Simulation summary

C on Si's site near the interface of SiO2 on the polar faces of 4H-SiC (model 3), 1.7 Å into the amorphous SiO2 from interface 1, the Si face, (0001), of 4H-SiC against SiO2, at a site bonded to 4 O by HISS (remark: one site in one model; shallow levels aren't counted) → equilibrium defect charge for any Fermi-level position in the band gap of 4H-SiC 0.00 e